Formula  Symmetry  Functional  Static εr
SrZn2O3  Immm, No. 71  PBEsol  25